| crystal | system | theory | remark | C-C distance in the transition state (breaking bond) [Å] | magnitude of the transition state's imaginary frequency (rigid slab) [cm-1] | net Bader charge on the adsorbate in the transition state [e] | zero-point correction to the forward barrier [eV] |
|---|---|---|---|---|---|---|---|
| CH$_3$C(a) → CH$_3$(a) + C(a), RhAl(110), Al/Rh termination | - | rev-vdW-DF2 | - | 2.13 | 365 | -1.50 | -0.06 |
| ring-opening reaction of cyclo[C(C)CCHCHCHCH]* to adsorbed CCHCHCHCHCC over Mo(110) | - | rev-vdW-DF2 | - | 1.89 | 320 | -2.12 | -0.07 |
| the reaction CH2CC* → CH2* + C2* on Si-terminated MnP-type RhSi(011) (axes b < a < c) | - | rev-vdW-DF2 | - | 2.01 | 313 | -1.65 | -0.08 |
| Rh(111): C$_2$H$_2$* → 2 CH* | - | rev-vdW-DF2 | - | 2.31 | 226 | -0.46 | -0.06 |
| *CH$_2$C → *CH$_2$ + *C on β-Mo$_2$N(001) (Mo/N-terminated) | - | rev-vdW-DF2 | - | 2.19 | 330 | -1.43 | -0.07 |
| scission of surface-bound CCHCC into surface-bound CHC and C2 on the Al/Co termination of CoAl(110) | - | rev-vdW-DF2 | - | 2.13 | 270 | -2.47 | -0.05 |
| the reaction CCCCC* → CCCC* + C* on Si-terminated tetragonal MoSi2(112) | - | rev-vdW-DF2 | the surface itself rearranges | 2.33 | 395 | -5.58 | -0.09 |
| decomposition of surface-bound CH$_2$CH to surface-bound CH$_2$ and CH on silicon-terminated tetragonal WSi$_2$(112) | - | rev-vdW-DF2 | the surface itself rearranges | 1.82 | 342 | -1.88 | -0.07 |
| the reaction CH2CHCH* → C2H2* + CH2* on Ni-terminated δ-Ni2Si(100) (axes b < a < c) | - | rev-vdW-DF2 | the surface itself rearranges | 2.06 | 263 | -1.61 | -0.09 |
| conversion of an adsorbed C5 ring to adsorbed CCCCC on Ru(0001) | ring-C5: a ring of bare carbon atoms | rev-vdW-DF2 | - | 1.99 | 392 | -1.53 | -0.04 |
| CCHCHCH(C)O* dissociation into CHCHC* and CCHO* on Ir(211) | - | rev-vdW-DF2 | - | 2.15 | 478 | -1.04 | -0.08 |
| C$_2$H$_5$(ads) → CH$_3$(ads) + CH$_2$(ads) on RuAl(100) with Al termination | - | rev-vdW-DF2 | - | 2.31 | 530 | -1.23 | -0.14 |
| reaction cyclo[CCCHCHCH]* → CCHCHCHC* on Si-terminated C49-TiSi2(021) (axes a < c < b) | - | rev-vdW-DF2 | a much lower path may exist | 1.97 | 367 | -1.85 | -0.05 |
| bond scission in C$_2$H$_5$* to give CH$_3$* and CH$_2$* on NiSi(010) with a mixed Ni–Si termination (axis convention b < a < c) | - | rev-vdW-DF2 | - | 2.10 | 413 | -0.76 | -0.09 |
| surface reaction CH$_3$C_ads → CH$_3$_ads + C$_{ads}$ over Cu(111) | - | rev-vdW-DF2 | - | 2.43 | 125 | -0.66 | -0.07 |
| the reaction CCCCC* → CCC* + C2* on Si-terminated NbSi2(10-12) | - | rev-vdW-DF2 | the surface itself rearranges | 1.85 | 414 | -4.01 | -0.09 |